First-principles data

compound & space group & system & method & E_vac − E_F [eV] \\
\hline
cubic LaO(110) slab & Fm-3m, cubic & 9.0 Å film & PBEsol & 2.6 \\